Calculated properties

BaNi2F6 (space group P-31m) / HSE06 (remark: without scattering by spins) / phonon thermal conductivity along a at 300 K from the BTE with HSE06 force constants 3.39 W/(m K) / HSE06-BTE κ_l ∥ b at 300 K 3.39 W/(m K) / κ_L along c at 300 K (HSE06, phonon BTE) 2.72 W/(m K) / HSE06-BTE average κ_lat at 300 K with no isotope scattering 3.18 W/(m K) / κ_L along the highest-κ_L direction (BTE, HSE06, 300 K) 3.39 W/(m K)
Lu2ZnS4 (space group Pnma) / r2SCAN / rigidity modulus 35 GPa / elastic modulus (E) 90 GPa
potassium hafnium fluoride (K2HfF6) (space group #15) / r²SCAN0, of the electrons alone, at long wavelengths / linear birefringence 0.023 / refractive index 1.453 [experiment: refractive index = 1.449 (monoclinic, single crystal, least principal value)]
Y2Ni2Al (space group Immm) / r²SCAN, quasi-harmonic to first order / mean linear thermal expansion coefficient at 300 K from r2SCAN 12.64 10⁻⁶/K / isochoric temperature derivative of pressure at 300 K from r2SCAN 3.55 MPa/K / linear thermal expansion coefficient along the a axis at 300 K (r2SCAN) -2.5 10⁻⁶/K / r2SCAN b-axis CTE at 300 K 15.0 10⁻⁶/K / r²SCAN linear thermal expansion coefficient α_c at 300 K 25.3 10⁻⁶/K
BaPdCuAl5 (space group P4mm) / r2SCAN / bulk elastic modulus 75 GPa
calcium lead selenide (Ca3PbSe4) (space group #221) / phonons at Γ and the response to a field (r²SCAN+rVV10) / static relative permittivity supplied to AMSET 21.6 / effective polar optical phonon energy ħω_po 23 meV
calcium aluminum germanide (CaAlGe2) (space group #164) / r2SCAN / magnetic moment 0.00 μ_B/atom
Sc2GeTe4 (space group #12) / AMSET without the carriers' screening of phonons (r²SCAN's bands fitted to HSE06's, with spin-orbit coupling) / polar optical phonon (POP) fraction of intrinsic electron scattering at 600 K 96 % / ratio of the maximum n-type power factor along the best axis to the worst-axis power factor at the same carrier concentration (AMSET, 600 K) 1.2 / maximum n-type power factor along the best axis at 600 K (AMSET) 23.6 μW/(cm K²) / electrical conductivity at an electron concentration of 10¹⁹ cm⁻³ and 600 K (AMSET) 47 S/cm / μ_n from AMSET at 600 K and 10¹⁹ electrons/cm³ 30 cm² V⁻¹ s⁻¹
wurtz-stannite AgCd2GaS4 / r2SCAN / E_form -0.72 eV atom⁻¹
sodium lead oxide (Na2PbO2) (space group #60) / r²SCAN+rVV10 / average volume per atom 16.8 Å³ per atom
HgTeSe2 (space group #12) / HSE06+D3 / calculated minimum direct energy gap 1.07 eV / ρ 7.79 g/cc / E_hull (compound itself excluded from the hull) 16 meV per atom
cesium thulium sulfide (CsTmS2) (space group #166), (10-14)-oriented surface / r²SCAN+rVV10 / surface energy per unit area 0.48 J/m2
Ti3PO2 (space group P-3m1) / r2SCAN / magnetic moment 0.00 μ_B/atom
V2SiO4 (space group Fd-3m), temperature: 300 / Boltzmann equation in PET-OMat, on a structure that the potential relaxed and DFT didn't / average phonon linewidth as a percentage of frequency at 300 K from a BTE calculation with a machine learning potential (MLP) 0.82 % / fractional contribution of the wave-like channel to κ_ph at T = 300 K from the BTE using a machine-learning potential (MLP) 2.15 % / fractional four-phonon scattering rate Γ_4/Γ_tot of heat-carrying phonons at 300 K from the Boltzmann transport equation (BTE) using an ML interatomic potential 2.8 % / thermal-conductivity-weighted median phonon mean free path at 300 K from the BTE with a machine-learning interatomic potential 66.9 nm
BeSiAsP (space group #9) / Boltzmann equation in r²SCAN / fraction of the phonon thermal conductivity carried by interband tunneling at 300 K (r2SCAN BTE) 0.09 % / max/min LTC anisotropy at 300 K (DFT-r2SCAN + BTE) 1.09 / lattice contribution to the thermal conductivity along the least conducting axis at 300 K, calculated by solving the BTE with the r²SCAN functional 73.38 W/(m K) / mean fractional phonon linewidth at T = 300 K from r²SCAN Boltzmann transport calculations 0.26 % / BTE-calculated mean phonon thermal conductivity κ_ph at 300 K using the r²SCAN functional 76.04 W/(m K) / mean phonon thermal conductivity κ_ph at 300 K and 20 nm grain size calculated with the r2SCAN functional 7.07 W/(m K)
Na2Ti3O7-type Li2Ti3O7 / r²SCAN+rVV10 / E_form -3.12 eV atom⁻¹
sodium vanadium oxide (NaV2O4) (space group #59) / r²SCAN+U (remark: without LO-TO splitting) / top zone-centre optical mode 699 1/cm
zirconium copper oxide (Zr4CuO2) (space group #63) / PBEsol / E_form -1.66 eV atom⁻¹
silver zinc gallium sulfide (AgZnGaS3) (space group #4) / r²SCAN+rVV10 / E_form -0.73 eV atom⁻¹
calcium magnesium fluoride (CaMgF4) (space group #14) / r2SCAN / E_form -4.01 eV atom⁻¹
VSb6O12 (space group #148) / r2SCAN / ρ 5.63 g/cc / E_hull (compound itself excluded from the hull) 155 meV per atom / cohesive energy (E_coh) 4.32 eV atom⁻¹ / total density of states (TDOS) at E_F 0.32 per eV per atom
Ho2PdTl2In6 intermetallic (space group #123) / r2SCAN / average volume per atom 24.0 Å³ per atom
Mg5NiPt6 intermetallic (space group #71) / r2SCAN (remark: the magnetic order is undecided) / maximum on-site magnetic moment 0.90 Bohr magnetons / volume magnetization μ_0M 0.00 T / Fermi-level spin polarization magnitude 0.00 % / energy gain of the FM state over the most stable alternative spin configuration -3 meV per magnetic atom
Nb4W2Mo3 intermetallic (space group #164) / r2SCAN / ρ 11.39 g/cc / E_hull (compound itself excluded from the hull) 20 meV per atom / cohesive energy (E_coh) 6.58 eV atom⁻¹ / total density of states (TDOS) at E_F 0.50 per eV per atom